DFT results

IrCo6Ag5 (Cmmm) was studied in r2SCAN meta-GGA, where its density equals 10.54 g/cm³, its mean distance to the nearest neighbour equals 2.634 Å, its lattice constant a equals 3.924 Å, its lattice constant b equals 11.21 Å, its lattice constant c equals 7.769 Å and its mean distance from the Ag site to its 12 nearest neighbours equals 2.733 Å.
Ta2MoAl8Ni (P3m1) was studied in r2SCAN meta-GGA, where its density equals 6.813 g/cm³, its mean distance to the nearest neighbour equals 2.563 Å, its lattice constant a equals 5.109 Å, its lattice constant c equals 7.897 Å and its mean distance from the Al site to its first shell of neighbours equals 2.764 Å.
PdAlF6 (C2/m) was studied in r²SCAN+rVV10, where its density equals 4.429 g/cm³, its mean distance to the nearest neighbour equals 1.830 Å, its lattice constant a equals 4.882 Å, its lattice constant b equals 8.132 Å, its lattice constant c equals 4.860 Å and its β of the conventional cell equals 106.0 °.
Within DFT (PBEsol), La2MnZnAs2Se2 (P-4m2) (remark: not the ground state) is found to have a density of 6.896 g/cm³, a mean distance to the nearest neighbour of 2.765 Å, a lattice constant a of 4.146 Å, a lattice constant c of 9.891 Å and a mean distance from the Se site to its 4 nearest neighbours of 2.931 Å.
Cr5Te4 (I4/m) was studied in DFT (PBEsol), where its density equals 7.764 g/cm³, its mean distance to the nearest neighbour equals 2.513 Å, its lattice constant a equals 9.267 Å, its lattice constant c equals 3.837 Å and its mean distance from the Cr site to its first shell of neighbours equals 2.560 Å.
Within DFT (PBEsol), LiCuS (Pnma) is found to have a density of 3.605 g/cm³, a mean distance to the nearest neighbour of 2.296 Å, a lattice constant a of 7.416 Å, a lattice constant b of 3.892 Å, a lattice constant c of 6.545 Å and a mean distance from the Li site to its 2 nearest neighbours of 2.491 Å.
NbCuAl (Imma) was studied in r2SCAN meta-GGA, where its density equals 7.001 g/cm³, its mean distance to the nearest neighbour equals 2.609 Å, its lattice constant a equals 4.924 Å, its lattice constant b equals 5.082 Å, its lattice constant c equals 6.956 Å and its mean distance from the Nb site to its 16 nearest neighbours equals 2.949 Å.
Within r2SCAN meta-GGA, ScZrP2 (Fd-3m) is found to have a density of 4.419 g/cm³, a mean distance to the nearest neighbour of 2.649 Å and a lattice constant a of 10.60 Å.
Within r2SCAN meta-GGA, AgSn2InTe4 (Cmmm) is found to have a density of 6.819 g/cm³ and a mean distance to the nearest neighbour of 3.068 Å.
Within DFT (PBEsol), Fe3AlGe2 (P6/mmm) is found to have a density of 6.772 g/cm³, a mean distance to the nearest neighbour of 2.436 Å, a lattice constant a of 4.951 Å, a lattice constant c of 3.925 Å and a mean distance from the Al site to its 6 nearest neighbours of 2.475 Å.
In4Ga3P6Sb (R3m) was studied in r2SCAN meta-GGA, where its density equals 4.705 g/cm³, its mean distance to the nearest neighbour equals 2.473 Å, its lattice constant a equals 4.110 Å, its lattice constant c equals 70.64 Å and its mean distance from the P site to its 4 nearest neighbours equals 2.508 Å.
Within DFT (PBEsol), NbPt2Ni (I4/mmm) is found to have a density of 15.72 g/cm³, a mean distance to the nearest neighbour of 2.710 Å, a lattice constant a of 3.833 Å, a lattice constant c of 7.789 Å and a mean distance from the Nb site to its 12 nearest neighbours of 2.725 Å.
NaBaCdP (P4/nmm) was studied in DFT (PBEsol), where its density equals 4.557 g/cm³, its mean distance to the nearest neighbour equals 3.199 Å, its lattice constant a equals 5.309 Å, its lattice constant c equals 7.854 Å and its mean distance from the P site to its 8 nearest neighbours equals 3.120 Å.
Na2MgBr2Cl2 (I4/mmm) was studied in HSE06 hybrid DFT, where its density equals 2.708 g/cm³, its mean distance to the nearest neighbour equals 2.633 Å, its lattice constant a equals 4.893 Å, its lattice constant c equals 15.41 Å and its mean distance from the Na site to its 9 nearest neighbours equals 3.325 Å.
Within HSE06 hybrid DFT, Li3NbS2Se2 (Cc) (Cc ordered phase, 53% dissimilar pairs) is found to have a density of 2.372 g/cm³, a mean distance to the nearest neighbour of 2.383 Å, a lattice constant a of 14.87 Å, a lattice constant b of 8.727 Å, a lattice constant c of 8.734 Å and a β of the conventional cell of 123.9 °.
Zr5Se8Te2 (P3m1) was studied in r²SCAN+rVV10, where its density equals 5.559 g/cm³, its mean distance to the nearest neighbour equals 2.721 Å, its lattice constant a equals 3.827 Å, its lattice constant c equals 31.64 Å and its mean distance from the Zr site to its 6 nearest neighbours equals 2.737 Å.